DFT results

Calculations on wet-chemical scission of the zirconium silicate model compound Si(OH)3–OZr(OH)3 at its Si–O linkage by F⁻ in aqueous medium (3 added explicit waters, c(etchant) = 1 mol/L, associative path instead of the lowest path located) with ωB97M-V/SMD//B3LYP-D4 (remark: this method missed its lab check; the metal has fewer neighbors than in many solids, so may react far more easily than its film; the metal may hold too few waters; forms with a further bridge, which can be much lower, were left out) yield a Gibbs energy barrier at 25 °C (largest rise from the reactants or any minimum reached first) of 69.2 kJ/mol.
With ωB97M-V/C-PCM//B3LYP-D4, we obtain for HF2⁻-induced rupture of the Ge–Ge bond in the model germanium cluster GeH2(GeH3)-GeH3 in water with NH4⁺ present (3 additional explicit water molecules, 1 M preassociated etchant, direct pathway without an adduct, not the lowest pathway found) (remark: this method missed its lab check; rough, as a constrained structure stands in for a saddle; ωB97M-V's barriers for Ge and SiGe are far above those from measured etch rates) a Gibbs energy barrier at 25 °C (largest rise from the reactants or any minimum reached first) of 169.0 kJ/mol.
With PBE0-D3(BJ)/SMD//B3LYP-D4, we obtain for HF2⁻-induced Si–Si cleavage of Si(OH)3-SiH3 in water (cluster model for Si) (4 added explicit waters, c(etchant) = 1 mol/L, associative path instead of the lowest path located) (remark: this method missed its lab check) a Gibbs energy barrier at 25 °C (largest rise from the reactants or any minimum reached first) of 53.2 kJ/mol.
With r²SCAN-D4/SMD//B3LYP-D4, we obtain for the H2PO4⁻-induced splitting of the Si–N bond of the water-solvated silicon nitride cluster Si(NH2)3-NH2 (3 additional explicit water molecules, 1 M etchant, associative mechanism, second alternative to the lowest pathway found) (remark: this method missed its lab check; ωB97M-V's Si-N barriers are far below those from measured etch rates) a Gibbs energy barrier at 25 °C (largest rise from the reactants or any minimum reached first) of 30.4 kJ/mol.